First-principles data

Formula	Symmetry	Method	Total magnetic moment per atom [μB/atom]
Si3As2S3	P42/mnm	r²SCAN+rVV10	0.00